Simulation summary

Formula, Symmetry, Theory, Lattice parameter along the a axis [angstrom], Cell length b [angstrom], Unit cell dimension c [angstrom]
orthorhombic Co2Si7Zr3, #65, PBE, 3.957, 23.52, 3.877